First-principles data

Within r2SCAN+rVV10, the reaction W-O + HF → W-F + H-O of one molecule with one W-O bond in WO$_3$ in non-crystalline form (single representative site in the absence of the molecule, bond length 1.93 Å, bond angle 109° at O, nearest neighbors 6 O for the attacked W and 2 W for the leaving O) (remark: a learned potential made the glass; its cells are open ones, with large voids) is found to have a partial charge of the attacked tungsten from Bader analysis of 3.07 e and a net Bader charge on the departing O of -1.04 e.